Simulation summary

orthorhombic Zr4ON3 (Cmmm) by r2SCAN => G 129 GPa, Young's modulus 328 GPa
triclinic MnFe2Sb2(PO4)5(SO4) (P1) by r2SCAN+U => G 40 GPa, Young's modulus 100 GPa
monoclinic Ac6N5F (C2/m) by PBEsol => G 55 GPa, Young's modulus 139 GPa
cubic La3Ga5O12 (Ia-3d) by r2SCAN => G 76 GPa, Young's modulus 197 GPa
monoclinic Na4PtHf4N6 (P2/m) by r2SCAN => G 48 GPa, Young's modulus 125 GPa
π-YBO3 by r2SCAN => G 102 GPa, Young's modulus 257 GPa
monoclinic Ba3FeMo2O12 (C2/c) by r2SCAN+U => G 23 GPa, Young's modulus 63 GPa
Sc2Zr3ZnSb3 (P63/mcm) by r2SCAN+rVV10 => G 72 GPa, Young's modulus 176 GPa
orthorhombic RbMn7Ge2 (Cmcm) by r2SCAN => G 23 GPa, Young's modulus 55 GPa
monoclinic WTeO6 (P2/c) by r2SCAN+U => G 92 GPa, Young's modulus 202 GPa
monoclinic Sc4Se3SCl4 (P2/c) by r2SCAN+D4 => G 19 GPa, Young's modulus 47 GPa
orthorhombic Ni5V2O8 (Immm) by r2SCAN+U => G 91 GPa, Young's modulus 235 GPa
FePd (P4/mmm) by r2SCAN => G 46 GPa, Young's modulus 126 GPa
tetragonal LiPd2Al (I4/mmm) by r2SCAN+rVV10 => G 50 GPa, Young's modulus 133 GPa
tetragonal AcNi2B2 (I4/mmm) by PBEsol => G 52 GPa, Young's modulus 137 GPa
Sc5Ta2N8 (C2/m) by r2SCAN => G 154 GPa, Young's modulus 370 GPa
cubic PdSnTe (P213) by r2SCAN => G 34 GPa, Young's modulus 90 GPa
monoclinic ZrNbGa4 (C2/m) by r2SCAN => G 71 GPa, Young's modulus 179 GPa
rhombohedral Ti8C3N4 (R-3m) by PBEsol => G 181 GPa, Young's modulus 440 GPa
cubic CoO (Fm-3m) by r2SCAN => G 69 GPa, Young's modulus 185 GPa; vs experiment: shear modulus 69.5 GPa (rock salt, single crystal, 295 K, Hill average from single-crystal constants, ultrasonic pulse), Young's modulus 186 GPa (cubic, polycrystal, 293 K)
orthorhombic Rb2CaCdF6 (Pmc21) by r2SCAN => G 26 GPa, Young's modulus 68 GPa
orthorhombic Ba6Ge5N2 (Pmmn) by r2SCAN => G 23 GPa, Young's modulus 58 GPa
monoclinic MnAs2O4 (C2) by r2SCAN+U => G 14 GPa, Young's modulus 34 GPa
KYCd2S4 (R3m) by r2SCAN+rVV10 => G 20 GPa, Young's modulus 54 GPa